Calculated properties

HSE06 hybrid DFT predicts that a pair made of a substitutional oxygen impurity at the arsenic site and a vacant gallium site in GaAs (charge 0, spin 1, about Cs symmetry, nucleus: Ga with 4 As at 2.44 to 2.47 Å, 2.44 Å from the atom with the most spin, mean of 2 alike) (remark: the isotropic part lacks core polarization) has an A_iso(⁶⁹Ga) of -22.9 MHz and a Ga-69 dipolar hyperfine constant A_dip (A∥ = A_iso + 2A_dip) of 1.54 MHz. DD-PBE0 on HSE06 geometries predicts that Fe on Ga's site in beta-Ga2O3 in C2/m (charge 0, spin 5/2, on the Ga site with 6 O at a mean 2.00 Å, about Cs symmetry, nucleus: Ga with 6 O at 1.94 to 2.07 Å, 3.05 Å from the atom with the most spin, mean of 2 alike) (remark: the isotropic part lacks core polarization) has an A_iso(⁶⁹Ga) of 3.48 MHz and a Ga-69 dipolar hyperfine constant A_dip (A∥ = A_iso + 2A_dip) of 0.71 MHz. HSE06 hybrid DFT predicts that Al on Ga's site next to interstitial N in wurtzite GaN in P63mc (charge +2, spin 1/2, about C1 symmetry, nucleus: Ga with 4 N at 1.88 to 2.12 Å, 2.62 Å from the atom with the most spin) (remark: the isotropic part lacks core polarization) has an A_iso(⁶⁹Ga) of 36.0 MHz and a Ga-69 dipolar hyperfine constant A_dip (A∥ = A_iso + 2A_dip) of 12.4 MHz. PBEsol on HSE06 geometries predicts that a substitutional manganese impurity at the gallium site in monoclinic InGaZnO4 in P2/m, no. 10 (Ga and Zn ordered in rows, charge +1, spin 3/2, about Cs symmetry, nucleus: Ga with 5 O at 1.86 to 2.17 Å, 3.36 Å from the atom with the most spin, mean of 2 alike) (remark: the isotropic part lacks core polarization) has an A_iso(⁶⁹Ga) of 33.5 MHz and a Ga-69 dipolar hyperfine constant A_dip (A∥ = A_iso + 2A_dip) of 1.50 MHz.